DFT results

hydroxylated m-HfO₂(1̄11) (2.3 terminal OH/nm², 2.3 bridging OH/nm²), reaction O-H* + Ru(EtCp)2 → O-Ru(EtCp)* + EtCpH (Ru(EtCp)2 = bis(ethylcyclopentadienyl)ruthenium) at a full inhibitor layer of aniline (bound by aniline + OH* → C6H6N* + H2O; 4.6 per nm²), less one molecule per cell,, 1.31 nm² periodic slab, gas held at 10 Pa
functional: transition-state theory on HSE06-D3(BJ)//r²SCAN+rVV10
remark: not checked against measurements; from a constrained structure, not a true saddle; with estimated vibrations
Arrhenius activation energy of the reaction from the adsorbed state (250 °C): 6.42 eV
log10 of the rate constant of the reaction from the adsorbed state in s⁻¹ (250 °C): -48.7
log10 of the reaction probability per collision (250 °C): -60.0